Simulation summary

WC run on CoInAgCu2 (Cmcm) (remark: doubtful: it includes the strain energy of another functional's geometry) finished: formation energy = 0.14 eV/atom
OFR2 run on MoIr5RhGa (Pmmm) finished: formation energy = -0.29 eV/atom
HSE06 run on Y6SiS5 (C2/m) finished: formation energy = -2.05 eV/atom
r2SCAN+D3(BJ) run on K4InCl5 (I4/m) (remark: doubtful: it includes the strain energy of another functional's geometry) finished: formation energy = -2.01 eV/atom
PBEsol run on AgCdInS3 (Cm) finished: formation energy = -0.49 eV/atom
r2SCAN+D3(BJ) run on β-plumbous oxide (Pbcm) finished: formation energy = -1.29 eV/atom; vs experiment: formation enthalpy -217.3 kJ/mol (massicot (yellow), 298.15 K)
LDA run on WVO4 (P-421m) (remark: doubtful: it includes the strain energy of another functional's geometry) finished: formation energy = -2.59 eV/atom
r2SCAN run on CoPdNi5 (R3m) finished: formation energy = 0.06 eV/atom
MACE-MPA-0 (machine-learned potential) run on Y2ScHf3Ir6 (Immm) (remark: doubtful: it relaxed to a cell whose proportions differ from the given one's by over 8%) finished: formation energy = -0.86 eV/atom
r2SCAN run on AlBiS2 (R-3m) finished: formation energy = -0.89 eV/atom
MACE-MPA-0 (machine-learned potential) run on Cr9Co2Ir (Immm) finished: formation energy = 0.09 eV/atom
PBEsol run on Ag2In2SO3 (Pm) (remark: doubtful: the cell's symmetry or starting geometry may have kept it from a lower structure) finished: formation energy = -0.82 eV/atom
r2SCAN+SOC run on Y3PdCu2 (P4/mmm) finished: formation energy = -0.46 eV/atom
HSE06 run on BaSnS3 (Pnma) finished: formation energy = -1.24 eV/atom
PET-OMAD-S (machine-learned potential) run on YPt2GaSi (P4/nmm) finished: formation energy = -1.08 eV/atom
r2SCAN run on Nb4AlC2P (P-6m2) finished: formation energy = -0.76 eV/atom
r2SCAN+rVV10 run on AlB2N2P (P3m1) finished: formation energy = -0.58 eV/atom
LDA run on PbGaF5 (C2/c) (remark: doubtful: it includes the strain energy of another functional's geometry) finished: formation energy = -2.72 eV/atom
LDA run on CaNiPN (P4/nmm) (remark: doubtful: it includes the strain energy of another functional's geometry) finished: formation energy = -1.19 eV/atom
OFR2 run on HfZr2Ti5N8 (R3m) (remark: doubtful: it includes the strain energy of another functional's geometry) finished: formation energy = -1.95 eV/atom
HSE06 run on In2Al (C2/c) (remark: doubtful: it includes the strain energy of another functional's geometry) finished: formation energy = 0.08 eV/atom
r2SCAN+rVV10 run on Nb2Mo3S7Se3 (Cm) (remark: doubtful: it includes the strain energy of another functional's geometry) finished: formation energy = -1.07 eV/atom
HSE06 run on TiTa8 (I4/mmm) (remark: doubtful: it includes the strain energy of another functional's geometry) finished: formation energy = 0.04 eV/atom
MACE-MPA-0 (machine-learned potential) run on ZrTaC2 (C2/m) finished: formation energy = -0.81 eV/atom